DFT results

Q: What does PBEsol give for Al7As6P in R3m, rhombohedral?
A: The volume per atom is 22.6 Å³ per atom.

Q: What does PBEsol give for Ag4NpO5 in I4/m, tetragonal?
A: The volume per atom is 14.1 Å³ per atom.

Q: What does HSE06 give for ZrRuCoGa in F-43m (remark: doubtful)?
A: The computed VBM–CBM gap is 0.34 eV.

Task: estimate the LAK result for N3V2W in P3, trigonal ((0001) plane strained biaxially by +2%).
Answer: density of electronic states g(E) within roughly 0.4 eV on either side of the Fermi level 0.624 states/eV per atom